the aqueous cleavage of the Ti-O bond of TiF3-OTi(OH)3 (a cluster model of TiO2) by HCl, 3 further explicit waters, etchant at 1 mol/L, its parts already together, a path on which the metal first binds the new group
functional: B3LYP-D4/C-PCM
remark: this method missed its lab check; the metal has fewer neighbors than in many solids, so may react far more easily than its film; the metal may hold too few waters; ωB97M-V's barriers on metals are below measured ones; forms with a further bridge, which can be much lower, were left out
Gibbs energy rise at 25 °C (between the two points that set ωB97M-V's barrier): 57.3 kJ/mol